First-principles data

VRu3 (P63/mmc) by DFT (r2SCAN) -> ΔEf -0.12 eV/atom
monoclinic Eu₂SiTe₂S₂ (P2₁/m) by r2SCAN+rVV10 -> ΔEf -1.49 eV/atom
tetragonal CeCuNTe (P4/nmm) by DFT (r2SCAN) -> ΔEf -1.15 eV/atom
monoclinic Y₄AsPS₂ (P2/m) by DFT (r2SCAN) -> ΔEf -2.10 eV/atom
Zr4TaAl3 (I4/mcm) by DFT (r2SCAN) -> ΔEf -0.41 eV/atom
triclinic CoNb₃(PO₄)₆ (P1) by r2SCAN+U -> ΔEf -2.57 eV/atom
FrAuPuSe3 (Cmcm) by r2SCAN+rVV10 -> ΔEf -1.27 eV/atom
monoclinic CaMg₃Pt₂ (C2/m) by DFT (r2SCAN) -> ΔEf -0.73 eV/atom
orthorhombic RaSnS₃ (Pnma) by r2SCAN+rVV10 -> ΔEf -1.31 eV/atom
monoclinic CdSn₂O₂BrCl (Cm) by r2SCAN+rVV10 -> ΔEf -1.31 eV/atom
cubic ZrRuPtIn (F4̄3m) by DFT (r2SCAN) -> ΔEf -0.66 eV/atom
monoclinic Ca₂Cu₃Zn₂ (C2/m) by DFT (r2SCAN) -> ΔEf -0.16 eV/atom
Bi2CuVO7 (P-1) by r2SCAN+U -> ΔEf -1.52 eV/atom
monoclinic Au₆GaGe₂ (C2/m) by DFT (r2SCAN) -> ΔEf 0.05 eV/atom
orthorhombic ZnBeSe₂ (Pmc2₁) by DFT (r2SCAN) -> ΔEf -0.87 eV/atom
Ca2Fe6P5 (I4/mmm) by DFT (r2SCAN) -> ΔEf -0.61 eV/atom
trigonal BaMg₅As₄ (P3̄m1) by DFT (r2SCAN) -> ΔEf -0.95 eV/atom
rhombohedral SrCa₂MgAg₄ (R3̄m) by DFT (r2SCAN) -> ΔEf -0.21 eV/atom
tetragonal Fe₂Ir₉Cu (P4/mmm) by DFT (r2SCAN) -> ΔEf 0.01 eV/atom
monoclinic Ba₄IrSe (C2/m) by r2SCAN+rVV10 -> ΔEf -0.84 eV/atom
RuRh3In4 (P4/mmm) by DFT (r2SCAN) -> ΔEf -0.41 eV/atom
orthorhombic UTeSe (Pnma) by r2SCAN+rVV10 -> ΔEf -1.30 eV/atom
Nb2VC2 (C2/m) by DFT (r2SCAN) -> ΔEf -0.61 eV/atom
full-Heusler Ba₂AuSb by r2SCAN+rVV10 -> ΔEf -1.10 eV/atom